Relaxed structures from a DFT study of the reaction NH2* → NH* + H* (decomposition of an adsorbed fragment; the group's H moves to a surface N atom that is three or more bonds from its site, and its N atom bonds to a surface In atom that is two bonds from its site) at two bonded surface atoms (In-NH2 and N-H) on otherwise clean InN(11-20)

They can include metastable forms and reference structures, such as a clean host or a free molecule. Learned potentials proposed many of the starting structures, and made any amorphous part.

A slab (H19In40N41), relaxed in r2SCAN+rVV10 with the first 32 atoms held:
100
Lattice="12.2549 0 0 0 11.4112 0 0 0 25" pbc="T T F"
H 4.277 2.294 6
H 10.405 2.294 6
H 1.85 5.147 6
H 7.978 5.147 6
H 4.277 8 6
H 10.405 8 6
H 1.85 10.852 6
H 7.978 10.852 6
H 1.5 2.487 6.607
H 7.627 2.487 6.607
H 4.628 5.34 6.607
H 10.755 5.34 6.607
H 1.5 8.193 6.607
H 7.627 8.193 6.607
H 4.628 11.046 6.607
H 10.755 11.046 6.607
In 1.021 0 7.436
In 7.149 0 7.436
N 1.021 2.165 7.436
N 7.149 2.165 7.436
In 5.106 2.853 7.436
In 11.234 2.853 7.436
N 5.106 5.018 7.436
N 11.234 5.018 7.436
In 1.021 5.706 7.436
In 7.149 5.706 7.436
N 1.021 7.87 7.436
N 7.149 7.87 7.436
In 5.106 8.558 7.436
In 11.234 8.558 7.436
N 5.106 10.723 7.436
N 11.234 10.723 7.436
In 4.055 0.038 9.192
In 10.183 0.038 9.193
N 4.111 2.201 9.231
N 10.239 2.201 9.231
In 2.07 2.894 9.194
In 8.198 2.898 9.196
N 2.017 5.057 9.231
N 8.13 5.058 9.241
In 4.06 5.744 9.194
In 10.175 5.74 9.195
N 4.11 7.905 9.23
N 10.24 7.903 9.228
In 2.068 8.596 9.195
In 8.199 8.593 9.193
N 2.016 10.759 9.23
N 8.145 10.757 9.226
In 1.001 0.049 10.975
In 7.14 0.04 10.975
N 1.05 2.217 10.967
N 7.18 2.207 10.972
In 5.136 2.889 10.969
In 11.252 2.896 10.978
N 5.088 5.056 10.97
N 11.205 5.062 10.967
In 0.994 5.753 10.975
In 7.138 5.755 11.021
N 1.043 7.921 10.967
N 7.167 7.92 10.954
In 5.129 8.614 10.968
In 11.245 8.6 10.978
N 5.083 10.78 10.964
N 11.212 10.769 10.963
In 4.068 5.775 12.727
N 4.083 7.916 12.749
N 8.179 10.728 12.741
In 4.068 0.034 12.784
In 10.195 0.032 12.781
N 4.095 2.209 12.765
N 10.224 2.193 12.764
In 2.059 2.899 12.785
In 8.203 2.912 12.782
N 2.046 5.059 12.758
N 8.124 5.062 12.794
In 10.164 5.727 12.781
N 10.218 7.891 12.759
In 2.056 8.61 12.783
In 8.176 8.557 12.788
N 2.036 10.77 12.759
In 6.987 0.119 14.313
In 0.838 0.178 14.335
In 5.321 2.947 14.328
In 11.411 3.026 14.34
In 0.82 5.887 14.307
In 5.315 8.711 14.311
In 11.407 8.727 14.329
N 7.212 2.163 14.534
N 5.138 5.048 14.458
N 11.187 5.064 14.541
N 1.063 7.921 14.546
N 7.183 7.892 14.532
N 5.068 10.756 14.535
N 11.194 10.767 14.546
N 1.066 2.218 14.55
In 7.259 5.805 14.692
H 4.663 5.315 15.323
H 7.927 3.801 16.161
N 7.761 4.775 16.413
H 8.621 5.118 16.829

A slab (H19In40N41), relaxed in r2SCAN+rVV10 with the first 32 atoms held:
100
Lattice="12.2549 0 0 0 11.4112 0 0 0 25" pbc="T T F"
H 4.277 2.294 6
H 10.405 2.294 6
H 1.85 5.147 6
H 7.978 5.147 6
H 4.277 8 6
H 10.405 8 6
H 1.85 10.852 6
H 7.978 10.852 6
H 1.5 2.487 6.607
H 7.627 2.487 6.607
H 4.628 5.34 6.607
H 10.755 5.34 6.607
H 1.5 8.193 6.607
H 7.627 8.193 6.607
H 4.628 11.046 6.607
H 10.755 11.046 6.607
In 1.021 0 7.436
In 7.149 0 7.436
N 1.021 2.165 7.436
N 7.149 2.165 7.436
In 5.106 2.853 7.436
In 11.234 2.853 7.436
N 5.106 5.018 7.436
N 11.234 5.018 7.436
In 1.021 5.706 7.436
In 7.149 5.706 7.436
N 1.021 7.87 7.436
N 7.149 7.87 7.436
In 5.106 8.558 7.436
In 11.234 8.558 7.436
N 5.106 10.723 7.436
N 11.234 10.723 7.436
In 4.061 0.046 9.198
In 10.184 0.042 9.192
N 4.112 2.208 9.233
N 10.233 2.207 9.229
In 2.074 2.886 9.196
In 8.187 2.89 9.184
N 2.013 5.051 9.229
N 8.135 5.055 9.23
In 4.054 5.742 9.188
In 10.176 5.74 9.184
N 4.117 7.903 9.239
N 10.246 7.901 9.238
In 2.077 8.602 9.198
In 8.201 8.601 9.199
N 2.018 10.762 9.233
N 8.146 10.76 9.235
N 7.124 2.163 10.92
In 1.029 0.038 10.995
N 1.048 2.207 10.975
In 5.094 2.888 11.012
In 11.265 2.889 10.966
N 5.072 5.06 10.971
N 11.231 5.061 10.964
In 1.014 5.774 10.962
In 7.1 5.797 10.956
N 1.066 7.939 10.998
N 7.175 7.956 10.986
In 5.113 8.612 10.995
In 11.265 8.615 10.975
N 5.066 10.77 10.977
N 11.228 10.777 10.961
In 7.123 11.406 10.998
In 8.156 2.917 12.629
N 10.166 2.194 12.717
N 8.151 5.05 12.657
In 4.075 5.763 12.741
In 10.14 5.778 12.67
In 4.116 0.039 12.823
In 10.19 0.023 12.757
N 4.083 2.206 12.796
In 2.036 2.879 12.798
N 2.03 5.046 12.756
N 4.116 7.918 12.817
N 10.231 7.92 12.774
In 2.088 8.622 12.825
N 2.063 10.78 12.808
N 8.156 10.755 12.815
In 8.172 8.551 12.856
In 0.907 5.896 14.31
In 11.409 8.78 14.343
In 0.868 0.212 14.364
In 11.24 2.893 14.388
In 5.427 8.687 14.358
In 7.105 0.264 14.46
N 5.058 4.998 14.502
N 11.207 5.036 14.467
In 7.179 5.535 14.52
N 5.228 10.762 14.529
N 0.97 2.28 14.574
N 7.147 2.496 14.556
N 7.229 7.663 14.579
N 1.042 7.923 14.585
N 11.2 10.824 14.552
In 4.904 2.825 14.708
N 7.944 3.481 15.288
H 10.712 5.391 15.287
H 4.637 5.472 15.303
H 7.759 3.331 16.282

A slab (H19In40N41), relaxed in r2SCAN+rVV10 with the first 32 atoms held:
100
Lattice="12.2549 0 0 0 11.4112 0 0 0 25" pbc="T T F"
H 4.277 2.294 6
H 10.405 2.294 6
H 1.85 5.147 6
H 7.978 5.147 6
H 4.277 8 6
H 10.405 8 6
H 1.85 10.852 6
H 7.978 10.852 6
H 1.5 2.487 6.607
H 7.627 2.487 6.607
H 4.628 5.34 6.607
H 10.755 5.34 6.607
H 1.5 8.193 6.607
H 7.627 8.193 6.607
H 4.628 11.046 6.607
H 10.755 11.046 6.607
In 1.021 0 7.436
In 7.149 0 7.436
N 1.021 2.165 7.436
N 7.149 2.165 7.436
In 5.106 2.853 7.436
In 11.234 2.853 7.436
N 5.106 5.018 7.436
N 11.234 5.018 7.436
In 1.021 5.706 7.436
In 7.149 5.706 7.436
N 1.021 7.87 7.436
N 7.149 7.87 7.436
In 5.106 8.558 7.436
In 11.234 8.558 7.436
N 5.106 10.723 7.436
N 11.234 10.723 7.436
In 4.051 0.041 9.198
In 10.183 0.041 9.192
N 4.111 2.203 9.233
N 10.236 2.203 9.228
In 2.071 2.888 9.2
In 8.194 2.897 9.19
N 2.022 5.053 9.233
N 8.134 5.063 9.237
In 4.056 5.742 9.199
In 10.181 5.744 9.172
N 4.113 7.904 9.235
N 10.24 7.905 9.235
In 2.072 8.599 9.198
In 8.196 8.597 9.189
N 2.013 10.76 9.237
N 8.138 10.757 9.236
N 7.13 2.21 10.943
N 11.29 5.034 10.903
In 1.037 0.038 11.01
In 7.101 0.048 10.967
N 1.084 2.207 10.997
In 5.084 2.889 11
In 11.289 2.864 10.963
N 5.038 5.06 11.017
In 1.066 5.761 11.001
In 7.076 5.761 10.966
N 1.081 7.927 11.001
N 7.12 7.927 10.959
In 5.076 8.629 10.991
In 11.291 8.623 10.956
N 5.044 10.793 11.008
N 11.235 10.782 10.956
In 10.185 5.761 12.561
N 10.198 2.194 12.712
In 8.183 2.903 12.701
N 8.177 5.061 12.656
N 10.213 7.904 12.699
In 8.206 8.616 12.674
N 8.162 10.759 12.743
In 10.199 0.027 12.755
N 4.076 2.246 12.846
In 4.1 5.752 12.837
N 4.088 7.902 12.824
N 2.029 10.765 12.846
In 4.061 0.063 12.851
In 2.01 2.899 12.855
N 2.022 5.067 12.868
In 2.021 8.592 12.866
In 7.059 0.217 14.348
In 5.267 8.755 14.347
In 0.777 0.177 14.388
In 5.326 2.968 14.404
In 0.727 5.841 14.4
In 11.283 8.685 14.397
In 11.182 2.914 14.453
N 5.436 5.118 14.534
N 7.214 7.872 14.522
N 0.908 2.26 14.58
N 7.28 2.276 14.56
N 10.831 5.079 14.59
In 7.623 5.73 14.589
N 0.945 7.879 14.587
N 5.157 10.795 14.586
N 11.119 10.756 14.569
N 9.847 5.867 15.309
H 7.72 8.346 15.276
H 4.975 5.445 15.388
H 9.953 5.654 16.3
